ordered Ta0.75Nb0.25Ru3 in Im-3m was studied in revTPSS (remark: doubtful: it includes the strain energy of another functional's geometry), where its mixing energy relative to NbRu3 and TaRu3 in the Pm-3m structure equals -0.596 meV/atom.
ordered Ta0.5Nb0.5Ru3 in P4/mmm was studied in revTPSS (remark: doubtful: it includes the strain energy of another functional's geometry), where its mixing energy relative to NbRu3 and TaRu3 in the Pm-3m structure equals -0.822 meV/atom.